Simulation summary

[ωB97M-V/SMD//B3LYP-D4] the first transition state in the aqueous cleavage of the Ge-Si bond of Ge(SiH3)2(OH)-SiH3 (a cluster model of SiGe) by OH⁻ with N(CH3)4⁺, 3 further explicit waters, etchant at 1 mol/L, its parts already together, associative path; at this point: Ge-O forms and H transfer: Wiberg bond index of the Ge–Si bond to the leaving group = 0.96, IAO net charge q(Ge) of the central atom = 0.33 e, IAO charge q(Si) of the leaving atom = 0.43 e, WBI of the forming Ge–O bond = 0.09
[ωB97M-V/SMD//B3LYP-D4] first transition state in the aqueous oxidation of the Ge-Si bond of GeH(SiH3)2-SiH3 (a cluster model of SiGe) by H2O2 with NH3, 3 further explicit waters, etchant at 1 mol/L, its parts already together, multistep oxidation; at this point: Si-O forms: Wiberg bond index of the Ge–Si bond to the leaving group = 0.97, IAO net charge q(Ge) of the central atom = -0.12 e, IAO charge q(Si) of the leaving atom = 0.50 e